{"formula": "(1 1 0) IrRh2Al3 surface", "sg": "P4/mmm", "case": "8.4-Å-thick slab", "xc": "HSE06", "WF [eV]": 4.89}
{"formula": "Pt5Se7Te3", "sg": "P3m1", "xc": "LDA", "near-Fermi-level density of states (DOS, window half-width ≈ 0.4 eV) [states/eV per atom]": 0.333}